DFT results

compound & symmetry & case & functional & remark & result \\
\hline
Sc$_{2}$TeSe$_{2}$ & Immm & free holes & r²SCAN + spin-orbit coupling & The undoped crystal's own electrons and holes change the coefficient by 10 μV/K or more up to 10¹⁸ per cm³ at 900 K, and the second set's often at heavier doping and lower temperature too. Those values hang on the gap, and on giving electrons and holes the same relaxation time. r2SCAN usually makes a gap too narrow. HSE06 gives these bands a gap of 1.16 eV & Seebeck coefficient at 900 K and a carrier concentration of 1e+18 cm⁻³ 353 μV/K; Seebeck coefficient at 900 K and a carrier concentration of 1e+19 cm⁻³ 352 μV/K; Seebeck coefficient at 900 K and a carrier concentration of 1e+20 cm⁻³ 201 μV/K; Seebeck coefficient at 900 K and a carrier concentration of 1e+21 cm⁻³ 102 μV/K \\
SrAgSF & P4/nmm & electrons & r²SCAN + spin-orbit coupling & - & Seebeck coefficient at 900 K and a carrier concentration of 1e+18 cm⁻³ -523 μV/K; Seebeck coefficient at 900 K and a carrier concentration of 1e+19 cm⁻³ -327 μV/K; Seebeck coefficient at 900 K and a carrier concentration of 1e+20 cm⁻³ -150 μV/K \\
BiNb$_{3}$O$_{9}$ & P2$_{1}$/m & electron carriers & r²SCAN + spin-orbit coupling & - & Seebeck coefficient at 900 K and a carrier concentration of 1e+18 cm⁻³ -751 μV/K; Seebeck coefficient at 900 K and a carrier concentration of 1e+19 cm⁻³ -553 μV/K; Seebeck coefficient at 900 K and a carrier concentration of 1e+20 cm⁻³ -356 μV/K; Seebeck coefficient at 900 K and a carrier concentration of 1e+21 cm⁻³ -165 μV/K \\
vaterite-type yttrium borate & C2/c & free holes & HSE06 + spin-orbit coupling & - & Seebeck coefficient at 900 K and a carrier concentration of 1e+18 cm⁻³ 825 μV/K; Seebeck coefficient at 900 K and a carrier concentration of 1e+19 cm⁻³ 626 μV/K; Seebeck coefficient at 900 K and a carrier concentration of 1e+20 cm⁻³ 428 μV/K; Seebeck coefficient at 900 K and a carrier concentration of 1e+21 cm⁻³ 229 μV/K \\
AgIn$_{2}$SbTe$_{2}$ & I-4m2 & free holes & HSE06 + spin-orbit coupling & - & Seebeck coefficient at 900 K and a carrier concentration of 1e+18 cm⁻³ -79 μV/K; Seebeck coefficient at 900 K and a carrier concentration of 1e+19 cm⁻³ 285 μV/K; Seebeck coefficient at 900 K and a carrier concentration of 1e+20 cm⁻³ 206 μV/K; Seebeck coefficient at 900 K and a carrier concentration of 1e+21 cm⁻³ 78 μV/K \\
Cs$_{2}$Te$_{5}$ & Cmcm & electron carriers & HSE06 + spin-orbit coupling & - & Seebeck coefficient at 900 K and a carrier concentration of 1e+18 cm⁻³ -500 μV/K; Seebeck coefficient at 900 K and a carrier concentration of 1e+19 cm⁻³ -428 μV/K; Seebeck coefficient at 900 K and a carrier concentration of 1e+20 cm⁻³ -242 μV/K; Seebeck coefficient at 900 K and a carrier concentration of 1e+21 cm⁻³ -85 μV/K \\
Cu2GeO3 & Imm2 & electrons & HSE06 + spin-orbit coupling & - & Seebeck coefficient at 900 K and a carrier concentration of 1e+18 cm⁻³ -527 μV/K; Seebeck coefficient at 900 K and a carrier concentration of 1e+19 cm⁻³ -332 μV/K; Seebeck coefficient at 900 K and a carrier concentration of 1e+20 cm⁻³ -152 μV/K \\
SiTe2 & P21/c & holes & HSE06 + spin-orbit coupling & - & Seebeck coefficient at 900 K and a carrier concentration of 1e+18 cm⁻³ 620 μV/K; Seebeck coefficient at 900 K and a carrier concentration of 1e+19 cm⁻³ 431 μV/K; Seebeck coefficient at 900 K and a carrier concentration of 1e+20 cm⁻³ 252 μV/K; Seebeck coefficient at 900 K and a carrier concentration of 1e+21 cm⁻³ 118 μV/K \\
CaSnN2 & R-3m & electrons & r²SCAN + spin-orbit coupling & - & Seebeck coefficient at 900 K and a carrier concentration of 1e+18 cm⁻³ -436 μV/K; Seebeck coefficient at 900 K and a carrier concentration of 1e+19 cm⁻³ -244 μV/K; Seebeck coefficient at 900 K and a carrier concentration of 1e+20 cm⁻³ -91 μV/K \\
AgCuGa$_{2}$Te$_{2}$Se$_{2}$ & C2 & free holes & HSE06 + spin-orbit coupling & - & Seebeck coefficient at 900 K and a carrier concentration of 1e+18 cm⁻³ 632 μV/K; Seebeck coefficient at 900 K and a carrier concentration of 1e+19 cm⁻³ 440 μV/K; Seebeck coefficient at 900 K and a carrier concentration of 1e+20 cm⁻³ 258 μV/K; Seebeck coefficient at 900 K and a carrier concentration of 1e+21 cm⁻³ 124 μV/K \\
TbO(OH) & P21/m & electrons & HSE & - & Seebeck coefficient at 900 K and a carrier concentration of 1e+18 cm⁻³ -540 μV/K; Seebeck coefficient at 900 K and a carrier concentration of 1e+19 cm⁻³ -343 μV/K; Seebeck coefficient at 900 K and a carrier concentration of 1e+20 cm⁻³ -163 μV/K; Seebeck coefficient at 900 K and a carrier concentration of 1e+21 cm⁻³ -87 μV/K \\
Li$_{4}$As$_{2}$O$_{7}$ (lithium pyroarsenate) & P-1 & electron carriers & HSE06 + spin-orbit coupling & - & Seebeck coefficient at 900 K and a carrier concentration of 1e+18 cm⁻³ -572 μV/K; Seebeck coefficient at 900 K and a carrier concentration of 1e+19 cm⁻³ -375 μV/K; Seebeck coefficient at 900 K and a carrier concentration of 1e+20 cm⁻³ -188 μV/K \\